First-principles data

rVV10 predicts that a (100) surface slab of intermetallic SrRhZn (about 9 Å thick (on the ordered crystal's own axes), with Ru for the outermost Rh) has a calculated electronic band gap of 0.0 eV. HSE06 predicts that the (100) surface of CaHOF (Pmn21) (5.3 Å film) has a z_max − z_min of the slab's atomic positions of 3.677 Å and a minimum atomic pair distance r_min of 0.966 Å. r2SCAN predicts that the neutral sulfur vacancy (site 1 of 2) in monoclinic La8P4S3 (C2/m) (30-atom cell, from the pure elements) has a formation energy of 5.4 eV. r2SCAN+D4 gives a copper-on-beryllium substitution in orthorhombic BeZn2S3 (beryllium zinc sulfide) (Imm2) (1 in 5) a net spin magnetic moment per cell of 1 μB and a maximum atom-resolved spin moment of 0.396 μB. r2SCAN+D3(BJ) predicts that monoclinic ordered SnS1.75Te0.25 (Pm) has a unit-cell edge length a of 6.423 Å, a unit-cell edge length b of 3.720 Å, a unit-cell edge length c of 12.21 Å and a conventional-cell β of 90.06 °. PBEsol gives the (110) surface of RuPtNiAl3 (P4mm) (8.6 Å film) a near-Fermi-level density of states (DOS, window half-width ≈ 0.2 eV) of 0.318 states/eV per atom. vdW-DF-cx predicts that a molybdenum-on-tungsten substitution (next to 8 Nb) in orthorhombic ordered Ta0.25Nb0.75W (Pmmm) (25% Mo) has a near-Fermi-level density of states (DOS, window half-width ≈ 0.4 eV) of 0.714 states/eV per atom. PBEsol predicts that the (010) facet of monoclinic intermetallic Sr2IrGa2 (C2/m) (8.7 Å film) has a γ_surf of 0.9 J/m2. PET-MAD-S 1.6 (machine-learned potential) gives the (010) facet of orthorhombic Cs2ZnSi (cesium zinc silicide) (Cmcm) (19.4 Å film) a γ_surf of 0.4 J/m2. PBEsol gives an arsenic-on-oxygen substitution (next to 1 Fe) in orthorhombic K2NaFeO3 (potassium sodium iron oxide) (Cmme) (1 in 12) (remark: doubtful) a calculated largest energy gap near the Fermi level of 0.371 eV. HSE06+D3(BJ) gives monoclinic HfZrTaSe6 (hafnium zirconium tantalum selenide) (Cm) a ΔHf of -1.3 eV atom⁻¹. PBEsol predicts that the (100) surface of Mo2CoNi (I4/mmm) (5.5 Å film) has a WF of 4.4 eV. BEEF-vdW gives the (110) surface of MgGa5 (C2/m) (3.7 Å film) a near-Fermi-level density of states (DOS, window half-width ≈ 0.2 eV) of 0.497 states/eV per atom. rMS-RPBEl predicts that a platinum-on-magnesium substitution in rhombohedral MgCN2 (R-3m) (1 in 16) has a calculated largest energy gap near the Fermi level of 1.855 eV and a calculated electronic gap between occupied and empty levels of 1.855 eV. r2SCAN gives a scandium-on-tantalum substitution in anti-CdI2-type Ta2C (1 in 18) a near-Fermi-level density of states (DOS, window half-width ≈ 0.4 eV) of 0.298 states/eV per atom. r2SCAN predicts that the (11-20) facet of rhombohedral ordered In0.25Al0.75N (R3m) (8.0 Å film) has a γ_surf of 1.9 J/m2. vdW-DF-cx gives monoclinic GeSiN2O (Pc) a calculated largest energy gap near the Fermi level of 3.215 eV and a calculated electronic gap between occupied and empty levels of 3.215 eV. r2SCAN0+SOC predicts that a sulfur-on-tellurium substitution (next to 4 Cd) in monoclinic ordered Cd0.6Hg0.4Te (Cm) (1 in 15) has a calculated largest energy gap near the Fermi level of 1.333 eV and a calculated electronic gap between occupied and empty levels of 1.333 eV. r2SCAN predicts that an aluminum-on-tin substitution (10-fold site) in hexagonal intermetallic Pt2Sn3 (P6_3/mmc) (4.17% Al) has a unit-cell edge length a of 4.350 Å, a unit-cell edge length c of 13.04 Å, a mean dopant–neighbour distance over the 10 closest atoms of 2.971 Å and a relative variation of the volume per atom of -1.022 %. r2SCAN predicts that monoclinic Li3AcAs2 (lithium actinium arsenide) (C2/m) has a calculated electronic band gap of 1.0 eV. r2SCAN predicts that a silver-on-zinc substitution in triclinic intermetallic ZnInGa3 (P1) (1 in 5) has a unit-cell edge length a of 4.090 Å, a unit-cell edge length b of 4.091 Å, a unit-cell edge length c of 6.503 Å, a mean dopant–neighbour distance over the 5 closest atoms of 2.664 Å and a relative variation of the volume per atom of 0.237 %. PET-OMat-S (machine-learned potential) predicts that orthorhombic CoNiB2 (cobalt nickel boride) (Pmc2_1) has an isotropic aggregate VS of 4.030 km s⁻¹ and a ΘD (elastic) of 674.6 K. r2SCAN+D3(BJ) gives neutral antisite indium on the sulfur sublattice in trigonal InGa3Te3S (P3m1) (32-atom cell) (remark: doubtful: the moment doesn't fit the electron count, so bands are partly filled on this k-mesh) a calculated electronic gap between occupied and empty levels of 0.000 eV. PBEsol predicts that Hf4Zr2CO2 (C2/m) has a ΔHf of -1.4 eV atom⁻¹.